First-principles data

* amorphous InGaZnO_x (In/Ga/Zn molar ratio 10/1/1), O atom (of a hydroxyl; neighbours In at 2.01 Å (which has 5 O), In at 2.16 Å (6 O), In at 2.49 Å (5 O); H at 1.043 Å; 1.04 Å from the defect) at interstitial H (charge +1; as a hydroxyl; nearest metals In at 2.5 Å, In at 2.6 Å, In at 2.6 Å, In at 2.7 Å and In at 3.2 Å): LAK with a full core hole on r²SCAN geometries (remark: such values missed their lab check; a learned potential made the glass) O K-edge XAS onset shift vs. the same atom in the defect-free structure 1.85 eV, shift of the intensity-weighted mean energy of the O K-edge absorption vs. the same atom with the defect absent 1.28 eV